* Sn₃GeO₈ [C2/m]: vdW-DF2 (remark: doubtful: the gap is so narrow that the bands may be crossed or inverted) calculated band gap 0.09 eV
* LuAgSn [P-62m], lattice parameters set to ScAgSn values: PBEsol calculated band gap 0.00 eV
* HfZr₂CN₂ [P3m1]: PBE+rVV10L calculated band gap 0.00 eV
* WRuO4 [Cmmm], +2.4% biaxial strain in the (001) plane: r2SCAN calculated band gap 0.00 eV